Calculated properties

Formula & Symmetry & Theory & Energy of formation [eV per atom] \\
\hline
AlGa2NP2 & P3m1, no. 156 & MACE-MPA-0 (machine-learned potential) & -0.33 \\